DFT results

r²SCAN+rVV10 predicts that ZrTe4 (P4/mcc, no. 124) has a formation enthalpy of -0.7 eV atom⁻¹.
r²SCAN gives Rh2InSi (Pmmn) a formation enthalpy of -0.7 eV atom⁻¹.
r²SCAN+rVV10 predicts that HgSb2 (P-3m1, no. 164) has a formation enthalpy of 0.0 eV atom⁻¹.
r²SCAN predicts that SrV2O5 (Pmmn, no. 59) has a formation enthalpy of -2.9 eV atom⁻¹.